Calculated properties

HSE06 run on Zr adatom on a freestanding 2H-MoTe₂ monolayer (remark: the same atoms are lower as another defect; such sites, shapes and spins missed their lab check) finished: height of the Zr atom above the outermost atomic plane (q = -1) = 1.74 angstrom, Bader (QTAIM) charge of the Zr atom, q = -1 = 0.92 e